- amorphous mixed oxide of indium, gallium and zinc in the atomic proportions 2:1:2, O atom (neighbours Ga at 1.82 Å (which has 4 O), Zn at 2.02 Å (3 O), In at 2.31 Å (6 O), In at 2.42 Å (6 O); 3.15 Å from the defect) at an O vacancy holding one H (charge +1; as H on metal; the missing O was bonded to 3 In and 1 Zn; nearest metals In at 1.8 Å, Zn at 2.0 Å, In at 2.2 Å, Ga at 3.5 Å and Zn at 3.7 Å): DFT (r2SCAN) (remark: such values missed their lab check; a learned potential made the glass; includes a lasting rearrangement of the glass) C_Q(¹⁷O) -2.70 MHz, EFG tensor asymmetry 0.84
- a single Ag adatom at an A step (with a square microfacet) of Re(0001): transition-state theory on PBEsol with r²SCAN+rVV10's prefactor (remark: the same calculation in r2SCAN+rVV10 missed its lab check on barriers) edge-diffusion jump rate per path along the base of the step at 25 °C 810000 s⁻¹, edge-diffusion jump rate per path along the base of the step at 100 °C 1.7e+07 s⁻¹, edge-diffusion jump rate per path along the base of the step at 250 °C 5.6e+08 s⁻¹, edge-diffusion jump rate per path along the base of the step at 400 °C 3.9e+09 s⁻¹